Simulation summary

compound, space group, functional, result
tetragonal Be4CrH4, I4/mmm, GGA-PBEsol, volume per atom 7 A^3/atom
Cu2MoO6, Fddd, r²SCAN, D_calc 5.12 g/cm^3; energy above the convex hull of competing phases 175 meV per atom; cohesive energy 4.48 eV atom⁻¹
monoclinic Bi2Te2O7 (11-1), C2/m, r²SCAN, ionization potential 5.5 eV
orthorhombic BiAuKRb, Pnma, r²SCAN+rVV10, volume per atom 36 A^3/atom